DFT results

| Compound | Symmetry | Method | Remark | Heat of formation [eV/atom] |
|---|---|---|---|---|
| TaSnSe4 | P-3m1 | vdW-DF | doubtful: it includes the strain energy of another functional's geometry | -0.28 |